LAK on r2SCAN geometries run on amorphous Ga-Zn oxide (Ga:Zn = 1:2), Zn atom (bonded to 4 O; 2.84 Å from the defect) at an O vacancy (charge 0; the missing O was bonded to 1 Ga and 3 Zn; nearest metals Zn at 1.4 Å, Ga at 1.7 Å, Zn at 2.5 Å, Zn at 2.7 Å and Zn at 2.8 Å) (remark: such values missed their lab check; a learned potential made the glass) finished: quadrupole coupling C_Q of ⁶⁷Zn = -17.9 MHz
r²SCAN run on amorphous indium zinc oxide with an atomic In:Zn ratio of 1:3, Zn atom (bonded to 4 O at 1.89 to 2.07 Å), defect-free, melt-quenched sample 7 (remark: such values missed their lab check; a learned potential made the glass) finished: quadrupole coupling C_Q of ⁶⁷Zn = -21.5 MHz, field-gradient asymmetry η = 0.73
HSE06 on r2SCAN geometries run on amorphous gallium zinc oxide with an atomic Ga:Zn ratio of 1:5, Zn atom (bonded to 4 O at 1.92 to 2.02 Å) (the higher in coupling of 2 such), defect-free, melt-quenched sample 5 (remark: such values missed their lab check; a learned potential made the glass; the sign means little, as η is near 1) finished: quadrupole coupling C_Q of ⁶⁷Zn = 11.9 MHz
r²SCAN run on amorphous gallium zinc oxide with an atomic Ga:Zn ratio of 2:1, Zn atom (bonded to 4 O; 3.88 Å from the defect) at an O vacancy (charge 0; the missing O was bonded to 3 Ga; nearest metals Ga at 1.6 Å, Ga at 1.7 Å, Zn at 3.4 Å, Zn at 3.4 Å and Ga at 3.5 Å) (remark: such values missed their lab check; a learned potential made the glass; includes a lasting rearrangement of the glass) finished: quadrupole coupling C_Q of ⁶⁷Zn = 19.8 MHz, field-gradient asymmetry η = 0.84
HSE06 on r2SCAN geometries run on a-InGaZnO (In:Ga:Zn = 1:1:4), Zn atom (bonded to 4 O at 1.90 to 2.09 Å), defect-free, melt-quenched sample 6 (remark: such values missed their lab check; a learned potential made the glass) finished: quadrupole coupling C_Q of ⁶⁷Zn = 41.0 MHz
HSE06 on r2SCAN geometries run on amorphous In-Zn oxide (In:Zn = 1:5), Zn atom (bonded to 4 O; 3.73 Å from the defect) at an O vacancy holding one H (charge +1; as H on metal; the missing O was bonded to 4 Zn; nearest metals Zn at 1.9 Å, Zn at 2.0 Å, Zn at 2.0 Å, Zn at 2.6 Å and In at 3.0 Å) (remark: such values missed their lab check; a learned potential made the glass) finished: quadrupole coupling C_Q of ⁶⁷Zn = 16.0 MHz
HSE06 on r2SCAN geometries run on amorphous indium zinc oxide with an atomic In:Zn ratio of 5:1, Zn atom (neighbours O at 1.90, 1.97, 2.10 and 2.16 Å; nearest metal Zn at 2.74 Å; 2.33 Å from the defect) at an O vacancy (charge +2; the missing O was bonded to 2 In and 1 Zn; nearest metals Zn at 2.3 Å, In at 2.5 Å, In at 2.9 Å, Zn at 3.2 Å and In at 3.2 Å) (remark: such values missed their lab check; a learned potential made the glass) finished: quadrupole coupling C_Q of ⁶⁷Zn = 40.6 MHz, field-gradient asymmetry η = 0.78
LAK on r2SCAN geometries run on amorphous gallium zinc oxide with an atomic Ga:Zn ratio of 1:1, Zn atom (bonded to 4 O; 3.88 Å from the defect) at an O vacancy with one H 3.9 Å away (charge -1; as H on metal; the missing O was bonded to 3 Ga; the metals nearest to the vacant site are Ga at 1.3 Å, Ga at 1.5 Å, Zn at 1.8 Å, Zn at 3.2 Å and Zn at 3.3 Å) (remark: such values missed their lab check; a learned potential made the glass; metals trap two of the electrons) finished: quadrupole coupling C_Q of ⁶⁷Zn = 23.2 MHz
HSE06 on r2SCAN geometries run on amorphous indium zinc oxide with an atomic In:Zn ratio of 2:1, Zn atom (bonded to 4 O at 1.93 to 2.09 Å), defect-free, melt-quenched sample 8 (remark: such values missed their lab check; a learned potential made the glass) finished: quadrupole coupling C_Q of ⁶⁷Zn = 35.9 MHz
HSE06 on r2SCAN geometries run on amorphous indium zinc oxide with an atomic In:Zn ratio of 1:1, Zn atom (bonded to 4 O; 3.81 Å from the defect) at an O vacancy holding one H (charge +1; as H on metal; the missing O was bonded to 3 In; nearest metals In at 1.9 Å, In at 2.3 Å, In at 2.6 Å, Zn at 3.3 Å and Zn at 3.3 Å) (remark: such values missed their lab check; a learned potential made the glass; includes a lasting rearrangement of the glass) finished: quadrupole coupling C_Q of ⁶⁷Zn = 35.5 MHz
r²SCAN run on a-InGaZnO (In:Ga:Zn = 1:3:6), Zn atom (bonded to 4 O; 2.86 Å from the defect) at an O vacancy (charge 0; the missing O was bonded to 1 Ga and 2 Zn; nearest metals Zn at 1.3 Å, Ga at 1.6 Å, Ga at 2.8 Å, Zn at 2.9 Å and Zn at 3.4 Å) (remark: such values missed their lab check; a learned potential made the glass) finished: quadrupole coupling C_Q of ⁶⁷Zn = -20.3 MHz, field-gradient asymmetry η = 0.41
LAK on r2SCAN geometries run on a-InGaZnO (In:Ga:Zn = 2:1:3), Zn atom (bonded to 4 O; 2.87 Å from the defect) at an O vacancy holding two H (charge +2; as one H on metal and a hydroxyl; the missing O was bonded to 3 In and 1 Zn; nearest metals In at 2.0 Å, Zn at 2.3 Å, In at 2.4 Å, In at 2.8 Å and Zn at 2.8 Å) (remark: such values missed their lab check; a learned potential made the glass; the sign means little, as η is near 1) finished: quadrupole coupling C_Q of ⁶⁷Zn = 23.1 MHz
LAK on r2SCAN geometries run on amorphous indium zinc oxide with an atomic In:Zn ratio of 1:2, Zn atom (bonded to 4 O; 3.90 Å from the defect) at an O vacancy (charge 0; the missing O was bonded to 1 In and 2 Zn; nearest metals Zn at 1.6 Å, Zn at 1.6 Å, In at 1.9 Å, Zn at 3.3 Å and Zn at 3.4 Å) (remark: such values missed their lab check; a learned potential made the glass) finished: quadrupole coupling C_Q of ⁶⁷Zn = -6.8 MHz
HSE06 on r2SCAN geometries run on a-InGaZnO (In:Ga:Zn = 1:2:1), Zn atom (bonded to 4 O at 1.89 to 2.24 Å), defect-free, melt-quenched sample 8 (remark: such values missed their lab check; a learned potential made the glass) finished: quadrupole coupling C_Q of ⁶⁷Zn = 30.9 MHz
r²SCAN run on a-InGaZnO (In:Ga:Zn = 2:1:2), Zn atom (bonded to 4 O; 2.80 Å from the defect) at an O vacancy holding one H (charge -1; as H on metal; the missing O was bonded to 1 Ga and 3 Zn; nearest metals Zn at 1.7 Å, Ga at 2.1 Å, Zn at 2.5 Å, Zn at 2.8 Å and In at 2.8 Å) (remark: such values missed their lab check; a learned potential made the glass; it may ionize in a larger cell; metals trap two of the electrons, and in HSE06 such forms are almost never as stable as charge +1) finished: quadrupole coupling C_Q of ⁶⁷Zn = -22.8 MHz, field-gradient asymmetry η = 0.81
LAK on r2SCAN geometries run on amorphous InGaZnO4 of low density (5.24 g/cm³), Zn atom (bonded to 4 O; 2.40 Å from the defect) at interstitial H (charge +1; as a hydroxyl; nearest metals Zn at 2.4 Å, Zn at 2.4 Å, Zn at 2.7 Å, In at 2.8 Å and Ga at 2.9 Å) (remark: such values missed their lab check; a learned potential made the glass; includes a lasting rearrangement of the glass; the sign means little, as η is near 1) finished: quadrupole coupling C_Q of ⁶⁷Zn = 26.5 MHz